Task: estimate the PBEsol result for Ta₄Nb₂CN₂ (C2) (remark: doubtful: it includes the strain energy of another functional's geometry).
Answer: formation energy per atom -1.03 eV/atom

Q: What does PET-OMat-S (machine-learned potential) give for a neutral Al vacancy in ScAlN2 (Cmmm) (under +1.6% of biaxial strain in the (110) plane ({100} on the underlying cubic axes), 32-atom cell, from the pure elements)?
A: The energy of formation is 5.84 eV.

Q: What does PBE give for the Va_H[0] defect (next to 1 Ca, 1 H and 2 Mg) in CaMg₃H₈ (calcium magnesium hydride) (Immm) (24-atom cell, from the pure elements) (remark: doubtful: it includes the strain energy of another functional's geometry)?
A: The energy of formation is 1.31 eV.

Task: estimate the HSE06@PBE result for an isolated sheet of BN (P-6m2) (2 layers) (remark: doubtful).
Answer: ionisation energy 6.68 eV

Q: What does r2SCAN give for InNbSe₂Te₂ (P2/m)?
A: The near-Fermi-level density of states (DOS, window half-width ≈ 0.4 eV) is 0.344 states/eV per atom.

Task: estimate the PBE result for BaZrAl₄Si₃Ge (Pm) (remark: doubtful: the k-mesh, or the interpolation on it, may be too coarse).
Answer: near-Fermi-level density of states (DOS, window half-width ≈ 0.4 eV) 0.371 states/eV per atom

Q: What does r2SCAN give for the Tiᵢ[0] defect in HfTi₃O₈ (hafnium titanium oxide) (C222) (36-atom cell, from the pure elements) (remark: doubtful: it includes the strain energy of another functional's geometry)?
A: The energy of formation is -0.33 eV.

Q: What does PBEsol+D3(BJ) give for the (100) surface of BaBiO2Cl (Cmcm) (5.8 Å film)?
A: The ionisation energy is 6.19 eV.